{"compound": "bare (010) face of beta-Ga2O3", "system": "O atom (in ClMoO2; bonded to Mo) of reacted MoO2Cl2 (split into ClMoO2 (on Ga and O) and Cl (on Ga)), adsorbate coverage of 0.73 per nm²", "method": "r2SCAN on r2SCAN+rVV10 geometries", "remark": "the surface is metastable, as it has a lower form; other products may be lower; less sure, as electrons probably drifted into a level that the hole pulls down", "Bader charge of O (with the core hole, counting its charge) [e]": -0.48, "adsorbate's gain of Bader electrons with the core hole (which overstates the charge transfer)": 0.52}
{"compound": "hydroxylated monoclinic HfO2(-111) surface (2.3 terminal OH/nm², 2.3 bridging OH/nm²)", "system": "surface O atom (bonded to Hf, and to Si of the adsorbate; 0.1 Å above the adsorbate-free surface's top heavy atom) beside reacted SiMeCl3 (split into CH3Cl2Si (on Hf and O) and Cl (on Hf)), adsorbate coverage of 0.76 per nm²", "method": "r2SCAN on r2SCAN+rVV10 geometries", "remark": "other products may be lower", "Bader charge of O (ground state) [e]": -1.50, "Bader charge of O (with the core hole, counting its charge) [e]": -0.86}